Calculated properties

Compound; Symmetry; Functional; Theoretical lowest direct band-gap energy E_dir [eV]
LiHS (lithium hydrogen sulfide); No. 26; TASK; 4.945